N12 run on tetragonal MgZnSi2P4 (I-4, no. 82) finished: heat of formation = -0.33 eV/atom
HSE06 hybrid DFT run on tetragonal Tl2NaInF6 (I4/m, no. 87) finished: heat of formation = -2.40 eV/atom